DFT results

Compound  Symmetry  Theory  Formation energy [eV per atom]
monoclinic Tb6C3Se2  No. 12  r²SCAN  -1.14
monoclinic Cs2Hg2NiBr8 (cesium mercury nickel bromide)  No. 12  r²SCAN+rVV10  -1.00